Simulation summary

crystal, symmetry, case, functional, remark, surface energy [J/m²]
MgTi2C, R-3m, "(11-20) surface, 4.6 Å film", r2SCAN+D3(BJ), doubtful: it includes the strain energy of another functional's geometry, 2.5
Ag9Cu, P4/m, "(101) surface, 10.1 Å film", r2SCAN+SOC, doubtful: it includes the strain energy of another functional's geometry, 1.1